When an In atom (bonded to 4 O and 1 H; to 5 O without the defect; 1.80 Å from the defect) at interstitial H (charge -1; as H on metal; nearest metals Ga at 1.7 Å, In at 1.8 Å, Ga at 2.3 Å, In at 2.8 Å and Ga at 3.6 Å) in indium gallium oxide (amorphous, 1 In per 5 Ga) is calculated with r2SCAN (remark: not checked against measurements; a learned potential made the glass; usually not the lowest form at this charge; without the cell's charged background, about 0.2 eV higher per unit of positive charge; with the core hole its sign may differ), the initial-state indium 1s core-electron binding energy minus its mean value in the film without defects is -0.01 eV and the In 1s binding energy shift without final-state effects, relative to the same atom in the absence of the defect is 0.08 eV.
We ran HSE06 on substitutional Sc on the Si site (Sc_Si) in Si₂N₂O (space group Cmc2₁, No. 36) (spin state with total moment 2 μB for defect charge +1 and 1 μB for defect charge 0) (remark: such energies were too low in their lab check) and found that its vertical emission energy for recombination of a conduction band electron with the defect in charge state +1 is 5.55 eV and its E_abs for hole photoemission to the valence band from q = +1 (vertical) is 1.04 eV.
When Ir diffusion via vacancies in RuAl (space group Pm3̄m, No. 221) (on the Al sublattice, in a pair with one Al vacancy) is calculated with r2SCAN (remark: not checked against measurements; the vacancy wasn't relaxed in its final electronic state; in the lowest pair an atom of Ru has filled the Al vacancy and left its own site empty), the impurity–vacancy binding energy (positive if attractive) is 0.79 eV.
We ran DLPNO-CCSD(T)/CBS//B3LYP-D4 plus ωB97M-V/SMD solvation on the aqueous cleavage of the Si-C bond of Si(OH)2-CH2 in the ring Si(OH)2CH2(SiH2CH2) (a cluster model of SiC or SiCO) by acid hydrolysis with H3O⁺ (3 further explicit waters, etchant at 1 mol/L, an alternative to the lowest path found, dissociative path) (remark: this method missed its lab check; rough, as a constrained structure stands in for a saddle; probably too high, as the hydronium must stay beside the bond) and found that its effective activation Gibbs energy at 25 °C (maximum rise above the lowest preceding minimum, reactants included) is 122.4 kJ mol⁻¹.